| compound | symmetry | case | method | result |
|---|---|---|---|---|
| Mg2FeH6 | Fm-3m | - | PBEsol+DMFT | largest paramagnetic-state d-shell local moment at long times 0.000 Bohr magnetons; largest instantaneous d-shell moment m_inst 1.319 Bohr magnetons |
| Zr2IrNiGe4 | Pm | - | PBEsol+DMFT | largest paramagnetic-state d-shell local moment at long times 0.034 Bohr magnetons; largest instantaneous d-shell moment m_inst 1.009 Bohr magnetons; QP mass enhancement 1.026 |
| orthorhombic Co4Al3Ge | Pmmm | - | PBEsol+DMFT | largest paramagnetic-state d-shell local moment at long times 0.287 Bohr magnetons; largest instantaneous d-shell moment m_inst 1.341 Bohr magnetons; QP mass enhancement 1.543 |
| tetragonal Nb3TaMo4 | P4/mmm | - | PBEsol+DMFT | largest paramagnetic-state d-shell local moment at long times 0.048 Bohr magnetons; largest instantaneous d-shell moment m_inst 1.754 Bohr magnetons; QP mass enhancement 1.088 |
| tetragonal CrRh12Zn3 | P4/mmm | - | PBEsol+DMFT | largest paramagnetic-state d-shell local moment at long times 1.121 Bohr magnetons; largest instantaneous d-shell moment m_inst 2.374 Bohr magnetons; QP mass enhancement 1.367 |
| PtCuAsO | P4/nmm | - | PBEsol+DMFT | largest paramagnetic-state d-shell local moment at long times 0.334 Bohr magnetons; largest instantaneous d-shell moment m_inst 0.841 Bohr magnetons; QP mass enhancement 1.285 |
| orthorhombic ScCu3O6 | Cmmm | -0.5% uniaxial deformation along [010] | PBEsol+DMFT | largest paramagnetic-state d-shell local moment at long times 0.394 Bohr magnetons; largest instantaneous d-shell moment m_inst 1.012 Bohr magnetons; QP mass enhancement 1.623 |
| rhombohedral Ba6Ni5S15 | R32 | - | PBEsol+DMFT | largest paramagnetic-state d-shell local moment at long times 0.265 Bohr magnetons; largest instantaneous d-shell moment m_inst 1.079 Bohr magnetons; QP mass enhancement 1.196 |
| Fe2Ni3Cu | P4/mmm | -0.75% biaxial strain in the (110) plane | PBEsol+DMFT | largest paramagnetic-state d-shell local moment at long times 2.079 Bohr magnetons; largest instantaneous d-shell moment m_inst 2.499 Bohr magnetons |
| ferroelectric lithium niobate | - | - | PBEsol+DMFT | largest paramagnetic-state d-shell local moment at long times 0.000 Bohr magnetons; largest instantaneous d-shell moment m_inst 1.360 Bohr magnetons |
| trigonal MoPt2Se3Te3 | P3m1 | - | PBEsol+DMFT | largest paramagnetic-state d-shell local moment at long times 1.002 Bohr magnetons; largest instantaneous d-shell moment m_inst 2.124 Bohr magnetons; QP mass enhancement 1.767 |
| trigonal Co3CuAl4 | P3m1 | - | PBEsol+DMFT | largest paramagnetic-state d-shell local moment at long times 0.619 Bohr magnetons; largest instantaneous d-shell moment m_inst 1.540 Bohr magnetons; QP mass enhancement 1.858 |